Computed values

At the r²SCAN level, Ca$_{2}$Zn$_{3}$Ga$_{4}$Al in P$\bar{4}$m2, No. 115 shows an unscreened plasma energy of the conduction electrons of 5.43 eV, a minimum unscreened ħω_p over polarizations of 3.52 eV, a lowest plasmon energy of 13.18 eV, a solar-weighted absorptance of an optically thick sample of 41 %, a visible light transmittance of a 10 nm film of 19 % and a width of the hyperbolic region of 0.00 eV.

According to r²SCAN, Pt$_{3}$InGa$_{2}$ in P2$_{1}$/m, No. 11 has an unscreened plasma energy of the conduction electrons of 5.29 eV, a minimum unscreened ħω_p over polarizations of 3.79 eV, a lowest plasmon energy of 13.77 eV, a plasmonic figure of merit −ε′/ε″ at 633 nm of 0.02, a solar-weighted absorptance of an optically thick sample of 41 % and a visible light transmittance of a 10 nm film of 27 %.

At the r²SCAN level, NiPtZn$_{2}$ in P4/mmm, No. 123 shows an unscreened plasma energy of the conduction electrons of 6.92 eV, a minimum unscreened ħω_p over polarizations of 6.09 eV, a lowest plasmon energy of 15.74 eV, a plasmonic figure of merit −ε′/ε″ at 633 nm of 0.43, a solar-weighted absorptance of an optically thick sample of 35 % and a visible light transmittance of a 10 nm film of 28 %.

At the r²SCAN level, Zr$_{4}$SiTe$_{2}$ in I4/mcm, No. 140 shows an unscreened plasma energy of the conduction electrons of 1.85 eV, a minimum unscreened ħω_p over polarizations of 1.47 eV, a lowest plasmon energy of 18.03 eV, a solar-weighted absorptance of an optically thick sample of 50 %, a visible light transmittance of a 10 nm film of 30 % and a width of the hyperbolic region of 0.00 eV.

At the r²SCAN level, Ba$_{3}$Cu in P4/mmm, No. 123 shows an unscreened plasma energy of the conduction electrons of 2.71 eV, a minimum unscreened ħω_p over polarizations of 2.29 eV, a lowest plasmon energy of 7.33 eV, a plasmonic figure of merit −ε′/ε″ at 633 nm of 0.38, a solar-weighted absorptance of an optically thick sample of 47 % and a visible light transmittance of a 10 nm film of 47 %.

According to r²SCAN, Sc$_{2}$Zr$_{3}$NbN$_{6}$ in C2/m, No. 12 has an unscreened plasma energy of the conduction electrons of 5.28 eV, a minimum unscreened ħω_p over polarizations of 4.01 eV, a lowest plasmon energy of 2.90 eV, a width of the transparency window above the plasmon of 0.30 eV, a plasmonic figure of merit −ε′/ε″ at 633 nm of 2.9 and a solar-weighted absorptance of an optically thick sample of 24 %.

At the r²SCAN level, Ca$_{3}$Ga$_{2}$GeSi in Imm2, No. 44 shows an unscreened plasma energy of the conduction electrons of 2.73 eV, a minimum unscreened ħω_p over polarizations of 1.26 eV, a lowest plasmon energy of 0.75 eV, an interband absorption onset energy of 0.68 eV, a width of the transparency window above the plasmon of 0.00 eV and a solar-weighted absorptance of an optically thick sample of 58 %.

According to r²SCAN, Ca$_{3}$Pt$_{8}$In in R3m, No. 160 has an unscreened plasma energy of the conduction electrons of 3.73 eV, a minimum unscreened ħω_p over polarizations of 3.54 eV, a plasmonic figure of merit −ε′/ε″ at 633 nm of 0.12, a solar-weighted absorptance of an optically thick sample of 39 %, a visible light transmittance of a 10 nm film of 22 % and a width of the hyperbolic region of 0.00 eV.

According to r²SCAN, Y$_{2}$Pd$_{4}$Ga$_{3}$Al in P$\bar{4}$m2, No. 115 has an unscreened plasma energy of the conduction electrons of 4.68 eV, a minimum unscreened ħω_p over polarizations of 3.36 eV, a lowest plasmon energy of 13.61 eV, a plasmonic figure of merit −ε′/ε″ at 633 nm of 0.99, a solar-weighted absorptance of an optically thick sample of 34 % and a visible light transmittance of a 10 nm film of 44 %.

At the r²SCAN level, VWIrPt in Pmmm, No. 47 shows an unscreened plasma energy of the conduction electrons of 6.14 eV, a minimum unscreened ħω_p over polarizations of 5.94 eV, a solar-weighted absorptance of an optically thick sample of 38 %, a visible light transmittance of a 10 nm film of 11 %, a width of the hyperbolic region of 0.00 eV and a ⟨ε$_{2}$^inter⟩ (800–2500 nm) of 30.

At the r²SCAN level, ZrRhPt6 in P4/mmm shows an unscreened plasma energy of the conduction electrons of 4.53 eV, a minimum unscreened ħω_p over polarizations of 4.28 eV, a solar-weighted absorptance of an optically thick sample of 35 %, a visible light transmittance of a 10 nm film of 12 %, a width of the hyperbolic region of 0.00 eV and a ⟨ε$_{2}$^inter⟩ (800–2500 nm) of 52.

At the r²SCAN level, AcAg2Ge2 in I4/mmm shows an unscreened plasma energy of the conduction electrons of 4.41 eV, a minimum unscreened ħω_p over polarizations of 4.33 eV, a lowest plasmon energy of 12.93 eV, a solar-weighted absorptance of an optically thick sample of 48 %, a visible light transmittance of a 10 nm film of 36 % and a width of the hyperbolic region of 0.00 eV.

According to r²SCAN, RhAl$_{4}$Ge in I4$_{1}$/amd, No. 141 has an unscreened plasma energy of the conduction electrons of 4.99 eV, a minimum unscreened ħω_p over polarizations of 4.91 eV, a lowest plasmon energy of 16.59 eV, a solar-weighted absorptance of an optically thick sample of 46 %, a visible light transmittance of a 10 nm film of 21 % and a width of the hyperbolic region of 0.00 eV.

At the r²SCAN level, Sc$_{5}$RhAl$_{4}$ in P4/mmm, No. 123 shows an unscreened plasma energy of the conduction electrons of 3.42 eV, a minimum unscreened ħω_p over polarizations of 2.57 eV, a lowest plasmon energy of 14.31 eV, a plasmonic figure of merit −ε′/ε″ at 633 nm of 0.05, a solar-weighted absorptance of an optically thick sample of 44 % and a visible light transmittance of a 10 nm film of 19 %.

According to r²SCAN, YAgAl$_{3}$ in I$\bar{4}$m2, No. 119 has an unscreened plasma energy of the conduction electrons of 4.16 eV, a minimum unscreened ħω_p over polarizations of 3.36 eV, a lowest plasmon energy of 13.70 eV, a solar-weighted absorptance of an optically thick sample of 43 %, a visible light transmittance of a 10 nm film of 19 % and a width of the hyperbolic region of 0.00 eV.

At the r²SCAN level, Ca$_{6}$PtZn$_{5}$ in Cmmm, No. 65 shows an unscreened plasma energy of the conduction electrons of 5.13 eV, a minimum unscreened ħω_p over polarizations of 4.84 eV, a lowest plasmon energy of 11.59 eV, a plasmonic figure of merit −ε′/ε″ at 633 nm of 1.3, a solar-weighted absorptance of an optically thick sample of 29 % and a visible light transmittance of a 10 nm film of 53 %.

At the r²SCAN level, MgNiIrZn in F-43m shows an unscreened plasma energy of the conduction electrons of 5.83 eV, a lowest plasmon energy of 15.86 eV, a plasmonic figure of merit −ε′/ε″ at 633 nm of 0.44, a solar-weighted absorptance of an optically thick sample of 36 %, a visible light transmittance of a 10 nm film of 27 % and a ⟨ε$_{2}$^inter⟩ (800–2500 nm) of 32.

At the r²SCAN level, Mg$_{3}$Ag$_{6}$In$_{2}$ in C2/m, No. 12 shows an unscreened plasma energy of the conduction electrons of 6.30 eV, a minimum unscreened ħω_p over polarizations of 5.81 eV, a lowest plasmon energy of 9.45 eV, a plasmonic figure of merit −ε′/ε″ at 633 nm of 0.46, a solar-weighted absorptance of an optically thick sample of 25 % and a visible light transmittance of a 10 nm film of 18 %.

At the r²SCAN level, MoAl12 in Im-3 shows an unscreened plasma energy of the conduction electrons of 3.76 eV, a lowest plasmon energy of 16.95 eV, a plasmonic figure of merit −ε′/ε″ at 633 nm of 0.24, a solar-weighted absorptance of an optically thick sample of 30 %, a visible light transmittance of a 10 nm film of 9 % and a ⟨ε$_{2}$^inter⟩ (800–2500 nm) of 70.

At the r2SCAN+rVV10 level, NiIrSe$_{4}$ in P2/m, No. 10 shows an unscreened plasma energy of the conduction electrons of 3.20 eV, a minimum unscreened ħω_p over polarizations of 2.07 eV, a lowest plasmon energy of 21.72 eV, a plasmonic figure of merit −ε′/ε″ at 633 nm of 0.17, a solar-weighted absorptance of an optically thick sample of 45 % and a visible light transmittance of a 10 nm film of 28 %.

At the r2SCAN+rVV10 level, Sc$_{3}$In$_{2}$Se$_{6}$ in C2/m, No. 12 shows an unscreened plasma energy of the conduction electrons of 2.24 eV, a minimum unscreened ħω_p over polarizations of 1.72 eV, a lowest plasmon energy of 10.19 eV, a solar-weighted absorptance of an optically thick sample of 68 %, a visible light transmittance of a 10 nm film of 50 % and a width of the hyperbolic region of 0.00 eV.

According to r²SCAN, L12 Ti$_{3}$Al has an unscreened plasma energy of the conduction electrons of 2.79 eV, a lowest plasmon energy of 16.59 eV, a plasmonic figure of merit −ε′/ε″ at 633 nm of 0.01, a solar-weighted absorptance of an optically thick sample of 39 %, a visible light transmittance of a 10 nm film of 19 % and a ⟨ε$_{2}$^inter⟩ (800–2500 nm) of 48.

At the r²SCAN level, V$_{2}$FeRh$_{3}$ in Cmmm, No. 65 shows an unscreened plasma energy of the conduction electrons of 4.92 eV, a minimum unscreened ħω_p over polarizations of 4.55 eV, a lowest plasmon energy of 10.27 eV, a plasmonic figure of merit −ε′/ε″ at 633 nm of 0.06, a solar-weighted absorptance of an optically thick sample of 34 % and a visible light transmittance of a 10 nm film of 10 %.

According to r²SCAN, Cu$_{3}$AsS$_{4}$ in P$\bar{4}$3m, No. 215 has an unscreened plasma energy of the conduction electrons of 2.12 eV, a solar-weighted absorptance of an optically thick sample of 69 %, a visible light transmittance of a 10 nm film of 52 % and a ⟨ε$_{2}$^inter⟩ (800–2500 nm) of 9.4.

According to r²SCAN, Zr$_{4}$CoBi$_{2}$ in I4/mcm, No. 140 has an unscreened plasma energy of the conduction electrons of 1.89 eV, a minimum unscreened ħω_p over polarizations of 1.44 eV, a lowest plasmon energy of 16.78 eV, a solar-weighted absorptance of an optically thick sample of 48 %, a visible light transmittance of a 10 nm film of 23 % and a width of the hyperbolic region of 0.00 eV.

At the r²SCAN level, Pt7GaGe2 in I4/mmm shows an unscreened plasma energy of the conduction electrons of 4.11 eV, a minimum unscreened ħω_p over polarizations of 3.96 eV, a lowest plasmon energy of 19.90 eV, a plasmonic figure of merit −ε′/ε″ at 633 nm of 0.01, a solar-weighted absorptance of an optically thick sample of 39 % and a visible light transmittance of a 10 nm film of 17 %.

At the r²SCAN level, Y$_{3}$Rh$_{2}$Si$_{3}$ in Cmcm, No. 63 shows an unscreened plasma energy of the conduction electrons of 2.30 eV, a minimum unscreened ħω_p over polarizations of 1.90 eV, a lowest plasmon energy of 16.53 eV, a solar-weighted absorptance of an optically thick sample of 51 %, a visible light transmittance of a 10 nm film of 31 % and a width of the hyperbolic region of 0.00 eV.

According to r²SCAN, Nb$_{2}$MoB$_{2}$ in P4/mbm, No. 127 has an unscreened plasma energy of the conduction electrons of 3.56 eV, a minimum unscreened ħω_p over polarizations of 3.24 eV, a lowest plasmon energy of 22.81 eV, a solar-weighted absorptance of an optically thick sample of 42 %, a visible light transmittance of a 10 nm film of 18 % and a width of the hyperbolic region of 0.00 eV.

According to r²SCAN, Y$_{4}$Ir$_{2}$Ga in R$\bar{3}$m, No. 166 has an unscreened plasma energy of the conduction electrons of 3.71 eV, a minimum unscreened ħω_p over polarizations of 3.65 eV, a lowest plasmon energy of 12.12 eV, a solar-weighted absorptance of an optically thick sample of 48 %, a visible light transmittance of a 10 nm film of 36 % and a width of the hyperbolic region of 0.00 eV.

According to r²SCAN, HfZr$_{2}$Zn in P4/mmm, No. 123 has an unscreened plasma energy of the conduction electrons of 4.22 eV, a minimum unscreened ħω_p over polarizations of 3.23 eV, a lowest plasmon energy of 16.20 eV, a plasmonic figure of merit −ε′/ε″ at 633 nm of 0.34, a solar-weighted absorptance of an optically thick sample of 41 % and a visible light transmittance of a 10 nm film of 26 %.

According to r²SCAN, LuHfH$_{4}$ in P4/mmm, No. 123 has an unscreened plasma energy of the conduction electrons of 3.94 eV, a minimum unscreened ħω_p over polarizations of 2.38 eV, a lowest plasmon energy of 19.22 eV, a solar-weighted absorptance of an optically thick sample of 52 %, a visible light transmittance of a 10 nm film of 40 % and a width of the hyperbolic region of 0.08 eV.

According to r²SCAN, YPdIn$_{2}$ in Cmcm, No. 63 has an unscreened plasma energy of the conduction electrons of 3.85 eV, a minimum unscreened ħω_p over polarizations of 3.28 eV, a lowest plasmon energy of 12.27 eV, a plasmonic figure of merit −ε′/ε″ at 633 nm of 0.17, a solar-weighted absorptance of an optically thick sample of 43 % and a visible light transmittance of a 10 nm film of 26 %.